With rev-vdW-DF2, we obtain for an adlayer of atomic O on Al/Cu-terminated θ-CuAl2(101) (1.41 nm² cell) (remark: not checked against measurements; the surface itself rearranges; the thin slab's top layer has slid) an E_f per adsorbate at 12.8 nm⁻² (average, referenced to O2(g)) of -4.31 eV.

With RPBE//rev-vdW-DF2, we obtain for adsorbed CH3O on Al/Cu-terminated η2-CuAl(001), axes b < c < a (supercell area of 1.23 nm²) (remark: not checked against measurements; the surface itself rearranges; may be far too high, as forms that rebuild the surface were set aside) a ΔE_f per adsorbate at θ = 8.9 nm⁻² (ref. CH4(g), H2O(g), H2(g)) of 0.75 eV and a ΔE_f per adsorbate at θ = 9.7 nm⁻² (ref. CH4(g), H2O(g), H2(g)) of 0.95 eV.

With r2SCAN+rVV10//rev-vdW-DF2, we obtain for CH3O/Ir(100) (supercell area of 1.19 nm²) a ΔE_f per adsorbate at θ = 8.4 nm⁻² (ref. CH4(g), H2O(g), H2(g)) of 0.85 eV and a ΔE_f per adsorbate at θ = 10.1 nm⁻² (ref. CH4(g), H2O(g), H2(g)) of 1.07 eV.

Calculations on an adlayer of CH3C on the Al termination of Ni2Al3(10-11) (supercell area of 1.21 nm²) with rev-vdW-DF2 (remark: not checked against measurements; the surface itself rearranges; a forced packing, past saturation) yield an average formation energy per adsorbate at a coverage of 9.9 nm⁻², relative to gas-phase CH4 and H2 of 2.33 eV.

Calculations on an adlayer of atomic O on Al-terminated D023-ZrAl3(110) (1.47 nm² cell) with optB88-vdW//rev-vdW-DF2 (remark: not checked against measurements; the surface itself rearranges; at best metastable in rev-vdW-DF2; lies above a mixture of thinner and denser layers in rev-vdW-DF2) yield an E_f per adsorbate at 10.2 nm⁻² (average, referenced to O2(g)) of -4.51 eV and an E_f per adsorbate at 14.3 nm⁻² (average, referenced to O2(g)) of -4.57 eV.